SCAN+rVV10 predicts that a neutral Sb vacancy (next to 4 In) in InAl2As2Sb in P3m1 (48-atom cell) (remark: doubtful: the moment doesn't fit the electron count, so bands are partly filled on this k-mesh) has a net magnetic moment of the simulation cell (spin only) of 0.778 Bohr magnetons and a highest spin moment of any atom of 0.068 Bohr magnetons.
SCAN+rVV10 predicts that a neutral Ba vacancy in BaSr2S3 in P-3m1 (24-atom cell) (remark: doubtful: the moment doesn't fit the electron count, so bands are partly filled on this k-mesh) has a net magnetic moment of the simulation cell (spin only) of 1.669 Bohr magnetons and a highest spin moment of any atom of 0.131 Bohr magnetons.
PBEsol gives a neutral missing gallium atom (VGa) (site 1 of 2) in orthorhombic Ga<sub>4</sub>Cu<sub>3</sub>InO<sub>8</sub> in Pmm2 (supercell of 32 atoms) (remark: doubtful) a net magnetic moment of the simulation cell (spin only) of 0.241 Bohr magnetons and a highest spin moment of any atom of 0.040 Bohr magnetons.
HLE17 gives magnesium replacing indium (MgIn) in spinel cadmium indate (Mg doping level: 25%) a net magnetic moment of the simulation cell (spin only) of 1 Bohr magnetons and a highest spin moment of any atom of 0.135 Bohr magnetons.
r2SCAN+rVV10 gives Sc substituting for Ni in ilmenite NiTiO3 in R-3 (1 in 8) (remark: not the ground state) a net magnetic moment of the simulation cell (spin only) of 13 Bohr magnetons and a highest spin moment of any atom of 1.628 Bohr magnetons.
HSE06 predicts that bismuth replacing selenium (BiSe) (site 1 of 2) in monoclinic Zn<sub>5</sub>CdS<sub>4</sub>Se<sub>2</sub> in Pm (sublattice concentration 1/4) (remark: doubtful) has a net magnetic moment of the simulation cell (spin only) of 0.001 Bohr magnetons and a highest spin moment of any atom of 0.000 Bohr magnetons.
r2SCAN predicts that neutral antisite titanium on the palladium sublattice (TiPd) in cubic PbPdTi in F-43m (supercell of 24 atoms) (remark: doubtful: the moment doesn't fit the electron count, so bands are partly filled on this k-mesh) has a net magnetic moment of the simulation cell (spin only) of 4.222 Bohr magnetons and a highest spin moment of any atom of 1.310 Bohr magnetons.
r2SCAN+D3(BJ) predicts that aluminum replacing selenium (AlSe) in orthorhombic BiSeO<sub>3</sub>Cl in P2<sub>1</sub>2<sub>1</sub>2<sub>1</sub> (sublattice concentration 1/4) has a net magnetic moment of the simulation cell (spin only) of 1 Bohr magnetons and a highest spin moment of any atom of 0.279 Bohr magnetons.